Relaxed structures from a DFT study of these cases:
- Al on Ga's site with added H near the interface of amorphous Al2O3 on amorphous InGaZnO4
- Al on Ga's site near the interface of amorphous Al2O3 on amorphous InGaZnO4

They can include metastable forms and reference structures, such as a clean host or a free molecule. Learned potentials proposed many of the starting structures, and made any amorphous part.

A periodic cell (Al53Ga19HIn20O158Zn20, net moment 1 μB), relaxed in r2SCAN:
271
Lattice="11 0 0 0 11 0 0 0 25.6374" pbc="T T T"
O 7.623 9.519 0.138
Ga 8.454 3.969 0.228
O 0.305 9.946 0.248
In 2.621 3.9 0.523
Zn 3.614 0.402 0.678
O 5.733 7.349 0.716
Zn 6.969 0.219 0.782
In 9.42 9.088 1.039
Ga 5.748 5.521 1.075
O 9.081 5.468 1.087
In 3.565 7.539 1.092
O 1.402 7.743 1.125
O 5.913 2.902 1.23
In 0.053 6.162 1.185
O 3.912 5.382 1.262
H 6.874 2.867 1.407
O 8.957 2.808 1.577
O 3.287 9.723 1.608
O 3.37 2.125 1.728
Zn 10.886 2.929 1.674
O 0.35 1.022 1.758
Zn 1.418 9.636 1.89
O 1.018 4.424 2.124
O 5.569 0.193 2.27
O 8.705 10.653 2.381
Al 5.403 1.905 2.618
O 9.618 7.592 2.55
O 6.434 5.493 2.822
Zn 8.492 5.855 2.991
Ga 10.287 0.314 3.086
O 4.295 7.622 3.115
Ga 2.729 1.966 3.475
Zn 8.614 2.85 3.525
O 0.323 9.747 3.499
In 4.222 9.81 3.511
O 6.946 1.959 3.57
O 1.011 6.681 3.634
O 4.495 2.628 3.956
Zn 4.997 4.656 3.955
Ga 1.318 4.835 3.954
Ga 10.708 7.971 3.988
O 2.822 0.291 4.139
O 9.31 4.479 4.234
In 7.349 10.91 4.15
O 1.462 2.946 4.285
Zn 2.849 7.053 4.287
In 6.032 7.308 4.341
O 9.919 1.473 4.456
O 3.181 5.112 4.536
O 5.999 9.381 4.48
O 7.94 6.859 4.987
O 2.906 8.779 5.119
Zn 1.538 10.134 5.067
Ga 5.629 2.409 5.539
O 6.186 4.178 5.475
O 8.752 10.036 5.468
Zn 0.024 2.987 5.65
O 10.663 8.114 5.782
O 6.609 0.937 5.934
O 0.829 4.918 5.864
In 8.275 4.948 5.978
O 5.007 6.786 6.128
In 2.751 4.074 6.43
In 9.719 0.552 6.49
O 4.075 2.325 6.616
In 8.662 8.226 6.619
O 0.793 10.754 6.746
Zn 0.274 6.523 6.771
In 3.843 8.281 6.949
O 9.644 2.655 7.01
Zn 2.654 0.931 7.122
O 1.426 2.55 7.157
O 4.11 10.393 7.3
Zn 5.63 5.41 7.41
O 9.389 6.276 7.39
O 1.718 7.673 7.627
In 6.315 10.82 7.656
O 7.372 4.441 7.801
O 6.991 8.799 7.776
Ga 0.777 9.287 7.911
O 8.39 0.41 8.147
O 3.979 4.514 8.051
In 8.035 2.556 8.521
O 6.028 1.869 8.638
Ga 4.366 2.708 8.575
O 10.072 9.022 8.612
In 0.204 3.057 8.809
Zn 8.497 5.517 9.036
O 3.272 1.168 9.112
O 4.161 8.322 9.056
Ga 3.836 10.219 9.218
O 5.907 6.117 9.292
O 1.915 9.761 9.356
O 10.898 1.119 9.535
O 9.396 3.812 9.649
Zn 2.232 7.598 9.597
In 6.284 8.159 9.66
O 5.655 10.392 9.813
O 1.676 3.886 10.008
In 9.309 10.924 10.003
Zn 1.594 0.517 10.117
Ga 9.966 7.893 10.142
O 8.294 7.068 10.234
O 4.518 3.409 10.395
Ga 4.675 5.277 10.352
O 0.469 6.914 10.383
Zn 6.075 1.261 10.556
O 8.024 1.517 10.588
O 3.184 6.399 10.775
Ga 2.858 2.995 11.2
O 9.758 9.365 11.305
In 1.195 5.32 11.599
O 2.162 1.384 11.699
In 9.172 2.849 11.718
O 3.379 9.353 11.817
O 5.424 5.919 12.029
Zn 7.516 6.275 11.968
Ga 4.217 7.503 11.974
O 5.889 8.479 11.969
O 5.196 1.217 12.245
O 10.945 3.67 12.254
O 8.11 4.534 12.403
Zn 5 10.32 12.378
O 2.824 4.221 12.544
O 10.101 1.061 12.753
Ga 0.921 1.26 13.033
Ga 9.796 8.935 13.103
O 8.306 7.741 13.224
Ga 2.287 9.117 13.311
Zn 4.344 4.883 13.43
O 0.549 8.274 13.415
O 3.255 7.356 13.511
O 0.596 5.604 13.649
Ga 5.922 2.032 13.685
O 7.776 2.18 13.765
Ga 6.693 8.435 13.764
O 1.524 10.748 13.9
O 5.866 3.836 14.034
Al 0.057 3.986 14.04
Al 7.749 4.053 14.06
O 6.26 10.19 14.063
O 0.981 2.506 14.339
Al 0.662 6.983 14.645
O 9.494 9.933 14.598
In 9.312 1.069 14.776
O 9.442 3.799 14.843
O 7.477 5.572 15.047
O 3.126 9.243 15.103
O 5.748 7.604 15.226
O 4.13 5.699 15.343
Al 3.654 7.514 15.32
O 5.323 1.446 15.379
O 10.223 7.239 15.612
Al 1.95 10.446 15.63
Al 6.198 10.93 15.665
O 3.08 3.402 15.828
Al 5.833 5.684 15.82
O 1.984 6.784 15.753
Al 8.662 6.491 16.041
Al 1.416 2.522 16.079
O 0.676 4.266 16.103
Al 2.46 5.052 16.079
Al 9.843 8.977 16.062
O 7.839 0.316 16.22
O 2.256 0.998 16.309
Al 4.607 2.763 16.405
O 8.2 8.24 16.369
O 0.484 9.669 16.372
O 10.543 1.872 16.483
Al 9.839 3.581 16.663
O 5.751 4.101 16.782
O 5.55 9.753 16.797
Al 6.521 8.21 16.928
O 8.086 2.821 17.241
O 8.948 5.155 17.201
O 3.976 7.671 17.288
O 6.655 6.381 17.375
Al 7.29 4.337 17.622
O 2.748 10.176 17.719
Al 7.914 1.163 17.767
Al 4.205 9.316 17.841
O 4.307 1.94 17.927
O 2.539 5.212 17.853
Al 2.648 1.061 18.14
O 1.555 2.581 18.063
Al 1.006 9.589 18.079
Al 2.748 6.878 18.322
O 10.336 3.522 18.502
O 6.5 0.546 18.642
Al 10.899 1.796 18.632
Al 1.173 4.307 18.633
O 1.393 7.955 18.569
O 10.206 9.101 18.559
O 6.742 8.493 18.714
O 0.875 0.207 18.837
O 9.333 0.829 18.76
O 0.144 5.755 18.912
Al 7.22 6.786 19.149
Al 9.476 5.056 19.201
O 7.483 4.748 19.34
O 8.959 6.843 19.331
Al 10.711 7.449 19.276
Al 5.135 1.531 19.463
O 4.563 9.357 19.632
Al 9.509 10.317 19.649
Al 6.397 9.977 19.773
O 3.338 0.917 19.895
O 3.492 6.734 19.927
O 1.915 4.235 20.339
O 0.466 1.925 20.449
O 5.982 6.394 20.379
O 6.013 2.812 20.457
O 8.013 10.171 20.486
Al 0.999 0.211 20.718
Al 4.862 7.773 20.723
Al 6.182 4.63 20.803
O 5.579 0.362 20.866
O 9.778 4.724 20.938
O 2.094 9.76 20.857
Al 3.771 10.499 20.927
Al 2.975 5.478 21.048
O 0.117 7.498 21.009
O 10.461 10.392 21.091
Al 1.33 2.999 21.475
O 6.216 8.789 21.452
O 4.404 4.591 21.665
Al 6.631 1.653 21.8
Al 0.068 5.796 21.795
Al 1.685 8.176 21.771
O 3.638 8.18 22.015
O 1.835 6.274 22.14
Al 7.626 9.609 22.108
O 8.296 2.349 22.26
Al 8.907 4.194 22.385
O 7.205 4.839 22.353
O 1.035 0.485 22.539
O 2.716 2.479 22.535
O 0.443 3.969 22.625
O 3.877 10.922 22.741
Al 4.174 3.382 22.943
Al 10.637 10.259 22.873
O 7.016 0.096 22.967
O 9.084 9.079 22.982
O 5.632 2.385 23.105
O 9.811 5.944 23.092
Al 2.502 0.861 23.323
O 0.798 8.881 23.271
Al 4.156 7.854 23.644
O 5.033 6.377 23.741
Al 5.38 10.771 23.679
Al 6.606 5.741 23.76
Al 9.31 7.471 23.762
Al 8.714 1.707 23.879
O 10.036 0.552 24.191
O 9.358 3.568 24.21
O 7.609 7.153 24.208
O 5.384 9.081 24.187
Al 0.173 3.957 24.328
O 4.134 3.406 24.733
O 2.843 8.053 24.765
O 2.182 0.58 24.998
Al 5.73 2.469 24.97
Al 1.064 8.426 25.007
O 7.497 1.913 25.143
O 5.207 0.711 25.175
O 1.081 5.166 25.198
O 10.306 7.693 25.213
Al 6.596 8.263 25.168
O 6.742 4.667 25.252
O 0.615 2.61 25.384
Al 0.464 0.771 25.523

A periodic cell (Al53Ga19HIn20O158Zn20, charge +1), relaxed in r2SCAN:
271
Lattice="11 0 0 0 11 0 0 0 25.6374" pbc="T T T"
Ga 8.32 3.777 0.112
O 0.285 9.877 0.23
O 7.552 9.411 0.278
In 2.615 3.962 0.49
Zn 3.543 0.536 0.728
O 5.705 7.152 0.656
Zn 6.568 10.929 0.786
O 8.988 5.225 1.079
Ga 5.699 5.262 1.105
In 10.946 6.1 1.138
In 3.592 7.505 1.099
O 1.394 7.664 1.115
In 9.422 9.065 1.091
O 5.814 3.159 1.235
H 8.863 1.752 1.403
O 3.849 5.376 1.357
O 2.956 2.208 1.647
O 9.104 2.673 1.582
O 3.337 9.75 1.589
O 0.308 0.909 1.708
Zn 0.153 2.819 1.652
Zn 1.471 9.578 1.826
O 5.45 0.402 2.245
O 0.874 4.46 2.218
O 9.671 7.47 2.538
Al 5.811 2.082 2.596
O 8.847 10.538 2.56
O 6.42 5.549 2.877
Zn 8.445 5.756 2.907
O 4.363 7.7 3.111
Ga 10.44 0.239 3.178
Ga 2.9 2.01 3.46
O 0.45 9.662 3.507
In 4.315 9.885 3.483
O 7.237 1.881 3.587
Zn 8.861 2.823 3.642
O 1.145 6.698 3.719
O 4.681 2.636 3.862
Zn 5.027 4.689 4.01
Ga 1.351 4.847 3.987
Ga 10.78 7.897 3.972
O 2.915 0.334 4.153
O 9.301 4.54 4.236
Zn 2.959 7.093 4.319
In 6.112 7.362 4.293
O 6.168 9.444 4.323
O 1.677 2.976 4.383
In 7.599 10.924 4.364
O 10.11 1.468 4.48
O 3.232 5.149 4.582
Zn 1.652 10.115 5.034
O 7.972 6.94 5.068
O 3.062 8.819 5.164
O 6.222 4.149 5.507
Ga 5.654 2.388 5.566
Zn 0.12 2.797 5.66
O 10.712 8.072 5.764
O 8.905 10.152 5.793
O 0.801 4.837 5.876
O 6.651 0.947 6.008
In 8.279 5.013 5.971
O 5.115 6.792 6.104
In 2.745 4.005 6.371
O 4.08 2.277 6.568
Zn 0.318 6.476 6.735
In 8.752 8.229 6.703
O 0.973 10.677 6.765
In 3.977 8.264 6.974
In 9.931 0.439 7.055
Zn 2.735 0.852 7.099
O 9.703 2.563 7.099
O 1.465 2.482 7.189
Zn 5.644 5.379 7.396
O 9.443 6.246 7.4
O 4.22 10.364 7.362
O 1.839 7.567 7.595
O 7.418 4.452 7.802
O 7.006 8.79 7.8
In 6.387 10.83 7.758
Ga 0.901 9.161 7.86
O 3.978 4.481 7.992
O 8.365 0.387 8.48
In 8.027 2.577 8.548
Ga 4.339 2.7 8.542
O 10.171 8.92 8.466
O 6.012 1.897 8.629
In 0.219 3.075 8.786
Zn 8.526 5.544 9.034
O 3.29 1.147 9.095
O 4.217 8.286 9.092
O 10.87 1.009 9.275
O 5.922 6.083 9.292
O 1.962 9.707 9.343
Ga 3.872 10.179 9.269
Zn 2.264 7.537 9.584
O 9.439 3.852 9.654
In 6.323 8.136 9.673
O 5.655 10.413 9.917
Zn 1.578 0.508 9.978
O 1.65 3.914 10.011
Ga 9.991 7.956 10.079
O 8.316 7.106 10.216
O 4.494 3.395 10.381
Ga 4.695 5.262 10.366
O 0.472 6.941 10.382
In 9.324 0.225 10.473
Zn 5.976 1.385 10.563
O 7.901 1.774 10.678
O 3.187 6.361 10.788
Ga 2.828 3.004 11.187
O 9.749 9.374 11.287
O 2.081 1.388 11.584
In 1.19 5.347 11.62
In 9.139 3.068 11.718
O 3.416 9.339 11.788
O 5.415 5.901 12.037
Zn 7.498 6.383 11.982
Ga 4.229 7.489 11.975
O 5.927 8.436 11.979
O 5.158 1.227 12.271
O 10.97 3.662 12.294
Zn 5.057 10.312 12.3
O 10.066 1.016 12.435
O 8.111 4.673 12.469
O 2.796 4.188 12.57
Ga 0.864 1.246 12.927
Ga 9.81 8.943 13.097
O 8.313 7.788 13.251
Ga 2.297 9.12 13.271
Zn 4.336 4.857 13.438
O 0.549 8.284 13.402
O 3.243 7.362 13.496
O 0.549 5.625 13.642
Ga 5.947 2.02 13.686
O 7.814 2.203 13.745
Ga 6.695 8.46 13.804
O 1.503 10.757 13.819
O 5.874 3.823 14.02
Al 0.047 4 14.097
Al 7.723 4.1 14.09
O 6.27 10.219 14.056
O 0.771 2.369 14.343
Al 0.64 7.003 14.644
O 9.524 10.006 14.57
In 9.312 1.118 14.793
O 9.404 3.817 14.866
O 7.444 5.614 15.063
O 3.095 9.26 15.073
O 5.72 7.633 15.234
O 4.117 5.709 15.328
Al 3.63 7.533 15.312
O 5.335 1.466 15.381
O 10.203 7.28 15.612
Al 1.912 10.467 15.562
O 1.97 6.787 15.734
Al 6.19 10.943 15.669
O 3.052 3.392 15.77
Al 5.808 5.735 15.845
O 0.672 4.255 15.998
Al 8.643 6.524 16.049
Al 1.381 2.506 16.062
Al 2.45 5.053 16.052
Al 9.825 9.025 16.062
O 7.833 0.331 16.225
O 2.23 0.993 16.285
O 8.173 8.287 16.334
O 0.474 9.7 16.347
Al 4.589 2.783 16.388
O 10.499 1.883 16.518
Al 9.781 3.585 16.686
O 5.723 4.136 16.78
O 5.531 9.773 16.799
Al 6.512 8.247 16.944
O 8.924 5.173 17.197
O 8.05 2.837 17.255
O 3.957 7.685 17.283
O 6.644 6.422 17.383
Al 7.261 4.361 17.628
O 2.742 10.191 17.731
Al 7.89 1.173 17.78
O 2.514 5.213 17.827
O 4.28 1.957 17.904
Al 4.192 9.329 17.853
O 1.535 2.591 18.038
Al 2.633 1.06 18.128
Al 1.002 9.607 18.057
Al 2.733 6.88 18.318
O 10.32 3.534 18.495
O 1.378 7.963 18.531
O 10.185 9.112 18.517
Al 10.876 1.801 18.63
Al 1.169 4.309 18.65
O 6.472 0.555 18.651
O 6.755 8.531 18.723
O 0.857 0.22 18.828
O 9.306 0.834 18.772
O 0.133 5.755 18.899
Al 9.465 5.064 19.223
Al 7.218 6.817 19.155
O 7.465 4.779 19.337
O 8.957 6.856 19.331
Al 10.71 7.456 19.252
Al 5.1 1.538 19.447
O 4.567 9.375 19.645
Al 9.485 10.306 19.638
Al 6.388 10.002 19.797
O 3.363 0.905 19.882
O 3.474 6.749 19.931
O 1.917 4.24 20.332
O 0.457 1.93 20.447
O 5.962 2.859 20.402
O 5.967 6.434 20.37
O 8.004 10.171 20.508
Al 0.959 0.212 20.721
Al 4.846 7.792 20.746
Al 6.155 4.669 20.78
O 2.062 9.776 20.843
O 5.612 0.401 20.912
O 9.775 4.692 20.945
Al 3.741 10.482 20.942
O 0.132 7.497 20.973
Al 2.967 5.486 21.055
O 10.441 10.366 21.077
Al 1.322 3.008 21.471
O 6.188 8.825 21.492
Al 6.577 1.76 21.735
O 4.391 4.588 21.658
Al 0.069 5.796 21.795
Al 1.67 8.176 21.759
O 3.613 8.262 22.003
O 1.841 6.295 22.141
Al 7.624 9.595 22.126
O 8.245 2.309 22.236
O 7.189 4.833 22.297
Al 8.879 4.157 22.393
O 0.995 0.458 22.55
O 2.705 2.441 22.501
O 0.487 3.999 22.627
O 3.872 10.927 22.748
Al 4.151 3.358 22.919
Al 10.617 10.207 22.861
O 9.826 5.997 23.047
O 9.07 9.05 22.981
O 7.113 0.102 23.095
O 5.607 2.358 23.114
Al 2.47 0.843 23.318
O 0.774 8.835 23.274
O 5.053 6.483 23.6
Al 4.15 7.938 23.632
Al 6.577 5.743 23.697
Al 5.374 10.851 23.694
Al 8.454 1.367 23.765
Al 9.294 7.456 23.766
O 9.936 0.44 24.163
O 9.327 3.689 24.15
O 7.601 7.126 24.199
O 5.39 9.146 24.249
Al 0.104 3.907 24.309
O 4.082 3.463 24.689
O 2.845 8.048 24.773
O 2.15 0.531 24.983
Al 1.056 8.365 25.008
Al 5.731 2.637 25.062
O 6.645 4.593 25.097
O 5.201 0.795 25.198
O 7.532 2.018 25.154
O 1.028 5.09 25.225
Al 6.552 8.163 25.178
O 0.492 2.52 25.322
O 10.256 7.646 25.251
Al 0.414 0.699 25.465

A periodic cell (Al53Ga19HIn20O158Zn20, charge +1), relaxed in r2SCAN:
271
Lattice="11 0 0 0 11 0 0 0 25.6374" pbc="T T T"
O 0.299 9.902 0.247
Ga 8.301 3.653 0.325
O 7.568 9.473 0.308
In 2.592 3.949 0.494
Zn 6.717 0.189 0.565
Zn 3.588 0.533 0.698
O 5.734 7.16 0.667
In 9.459 9.072 0.994
O 9.025 5.206 1.127
Ga 5.716 5.265 1.096
In 10.97 6.11 1.149
In 3.613 7.497 1.083
O 1.402 7.686 1.115
O 5.896 3.164 1.235
O 3.862 5.371 1.349
O 3.369 9.745 1.546
O 3.092 2.218 1.622
O 9.089 2.496 1.61
Zn 10.992 2.865 1.636
O 0.5 0.952 1.76
Zn 1.508 9.594 1.834
H 8.803 0.654 1.978
O 5.576 0.399 2.154
O 0.92 4.441 2.187
O 9.658 7.573 2.517
O 8.953 10.791 2.458
Al 5.821 2.074 2.59
O 6.427 5.556 2.877
Zn 8.453 5.782 2.934
O 4.383 7.719 3.1
Ga 10.64 0.345 3.238
Ga 2.903 2.007 3.416
In 4.401 9.91 3.393
Zn 8.856 2.848 3.524
O 0.462 9.685 3.516
O 7.192 1.925 3.695
O 1.127 6.697 3.684
O 4.681 2.632 3.853
Zn 5.024 4.69 3.985
Ga 1.368 4.838 3.961
Ga 10.784 7.917 3.966
O 2.948 0.31 4.073
O 9.302 4.532 4.243
Zn 2.955 7.107 4.285
In 6.12 7.373 4.287
O 6.239 9.467 4.271
O 1.693 2.962 4.372
In 7.596 0.002 4.463
O 10.101 1.495 4.514
O 3.231 5.165 4.563
O 7.993 6.94 5.034
Zn 1.731 10.12 5.037
O 3.1 8.809 5.155
Ga 5.665 2.4 5.547
O 6.196 4.174 5.515
Zn 0.097 2.841 5.66
O 0.807 4.834 5.846
O 10.719 8.066 5.758
O 8.953 10.156 5.765
In 8.267 5.007 5.962
O 6.65 0.974 6.087
O 5.145 6.807 6.104
In 2.752 3.987 6.343
O 4.087 2.268 6.561
Zn 0.317 6.463 6.722
In 8.758 8.229 6.695
O 0.993 10.671 6.749
In 3.986 8.259 6.974
In 9.955 0.442 7.075
Zn 2.733 0.859 7.118
O 9.702 2.562 7.114
O 1.458 2.486 7.18
Zn 5.638 5.367 7.385
O 9.44 6.244 7.388
O 4.215 10.359 7.376
O 1.842 7.555 7.583
O 7.42 4.446 7.795
O 7.014 8.795 7.797
Ga 0.908 9.151 7.841
In 6.37 10.834 7.811
O 3.966 4.479 7.976
O 10.175 8.919 8.444
O 8.369 0.379 8.481
In 8.022 2.573 8.546
Ga 4.332 2.704 8.539
O 6.005 1.905 8.656
In 0.219 3.074 8.787
Zn 8.529 5.537 9.027
O 3.284 1.149 9.098
O 4.219 8.277 9.093
O 10.872 0.999 9.261
O 5.916 6.072 9.284
O 1.955 9.697 9.337
Ga 3.862 10.165 9.283
Zn 2.257 7.523 9.572
O 9.437 3.851 9.654
In 6.324 8.121 9.666
O 5.645 10.413 9.93
Zn 1.576 0.498 9.981
O 1.647 3.912 10.008
Ga 9.988 7.956 10.061
O 8.314 7.104 10.203
O 4.483 3.398 10.379
Ga 4.691 5.262 10.368
O 0.464 6.934 10.363
In 9.323 0.228 10.474
Zn 5.965 1.409 10.582
O 7.897 1.772 10.678
O 3.18 6.36 10.786
Ga 2.821 3.001 11.188
O 9.75 9.371 11.271
O 2.074 1.383 11.583
In 1.185 5.346 11.615
In 9.135 3.069 11.717
O 3.411 9.345 11.781
O 5.409 5.903 12.034
Zn 7.493 6.384 11.98
Ga 4.222 7.492 11.971
O 5.922 8.435 11.975
O 5.145 1.231 12.28
O 10.966 3.663 12.288
Zn 5.058 10.313 12.297
O 10.066 1.014 12.425
O 8.102 4.673 12.461
O 2.789 4.187 12.569
Ga 0.861 1.239 12.931
Ga 9.807 8.94 13.081
O 8.307 7.791 13.237
Ga 2.295 9.125 13.272
Zn 4.328 4.856 13.438
O 0.545 8.285 13.391
O 3.237 7.366 13.491
O 0.54 5.628 13.631
Ga 5.941 2.021 13.694
O 7.809 2.204 13.739
Ga 6.69 8.461 13.802
O 1.499 10.756 13.829
O 5.87 3.826 14.017
Al 0.043 4.002 14.092
Al 7.718 4.102 14.085
O 6.264 10.22 14.055
O 0.768 2.372 14.337
O 9.516 10.009 14.547
Al 0.633 7.003 14.634
In 9.305 1.121 14.791
O 9.398 3.819 14.858
O 7.438 5.617 15.054
O 3.089 9.257 15.072
O 5.714 7.632 15.228
O 4.111 5.709 15.323
Al 3.623 7.53 15.309
O 5.332 1.467 15.387
O 10.191 7.282 15.594
Al 1.91 10.463 15.579
O 1.96 6.785 15.727
Al 6.185 10.943 15.672
O 3.048 3.393 15.769
Al 5.802 5.734 15.841
O 0.666 4.258 15.984
Al 8.634 6.526 16.046
Al 9.813 9.027 16.032
Al 1.374 2.51 16.058
Al 2.441 5.052 16.05
O 7.833 0.327 16.22
O 2.226 0.999 16.282
O 8.167 8.292 16.325
O 0.454 9.7 16.347
Al 4.582 2.783 16.394
O 10.493 1.886 16.509
Al 9.773 3.586 16.679
O 5.717 4.137 16.778
O 5.52 9.769 16.793
Al 6.506 8.247 16.94
O 8.045 2.837 17.241
O 8.919 5.175 17.191
O 3.943 7.679 17.275
O 6.644 6.422 17.375
Al 7.256 4.359 17.626
O 2.724 10.188 17.71
Al 7.886 1.174 17.776
O 2.5 5.212 17.825
Al 4.175 9.324 17.842
O 4.275 1.963 17.912
O 1.525 2.598 18.031
Al 2.623 1.066 18.126
Al 0.981 9.606 18.061
Al 2.716 6.88 18.313
O 10.313 3.54 18.489
O 1.365 7.966 18.539
O 10.183 9.118 18.548
O 6.467 0.555 18.635
Al 10.869 1.806 18.63
Al 1.155 4.312 18.654
O 6.745 8.527 18.716
O 0.852 0.224 18.821
O 9.302 0.841 18.77
O 0.125 5.764 18.897
Al 9.455 5.072 19.21
Al 7.206 6.815 19.155
O 7.466 4.774 19.333
O 8.945 6.86 19.327
Al 10.697 7.463 19.269
Al 5.105 1.547 19.457
O 4.548 9.363 19.629
Al 9.476 10.32 19.65
Al 6.374 9.999 19.786
O 3.325 0.919 19.876
O 3.453 6.748 19.923
O 1.888 4.242 20.343
O 0.447 1.933 20.437
O 5.989 2.833 20.434
O 5.953 6.417 20.359
O 7.988 10.183 20.503
Al 0.967 0.213 20.709
Al 4.837 7.782 20.734
Al 6.159 4.651 20.793
O 2.062 9.766 20.841
O 5.564 0.386 20.873
O 9.772 4.718 20.934
Al 3.741 10.499 20.914
Al 2.953 5.487 21.048
O 0.107 7.492 21.002
O 10.438 10.383 21.086
Al 1.308 2.997 21.48
O 6.183 8.809 21.472
O 4.383 4.599 21.635
Al 6.6 1.693 21.797
Al 0.057 5.785 21.799
Al 1.67 8.175 21.766
O 3.609 8.214 22.012
O 1.819 6.275 22.149
Al 7.6 9.621 22.126
O 8.278 2.338 22.233
O 7.206 4.86 22.307
Al 8.888 4.181 22.385
O 1.004 0.486 22.532
O 2.706 2.468 22.513
O 0.422 3.958 22.634
O 3.853 10.915 22.721
Al 4.153 3.397 22.919
Al 10.619 10.245 22.869
O 7.005 0.113 23
O 9.06 9.071 22.993
O 5.632 2.445 23.109
O 9.799 5.925 23.091
Al 2.481 0.856 23.306
O 0.78 8.863 23.276
O 5.062 6.433 23.631
Al 4.169 7.893 23.632
Al 6.609 5.739 23.733
Al 9.294 7.451 23.746
Al 5.344 10.81 23.666
Al 8.692 1.687 23.851
O 10 0.506 24.197
O 9.311 3.512 24.213
O 7.612 7.149 24.229
Al 0.096 3.91 24.33
O 5.388 9.123 24.256
O 4.082 3.507 24.691
O 2.854 8.02 24.764
O 2.174 0.522 24.969
Al 5.723 2.668 25.019
Al 1.079 8.373 24.998
O 5.151 0.827 25.117
O 6.705 4.573 25.119
O 7.493 1.925 25.169
O 1.01 5.121 25.209
O 10.287 7.643 25.215
Al 6.575 8.205 25.216
O 0.573 2.555 25.353
Al 0.478 0.733 25.503
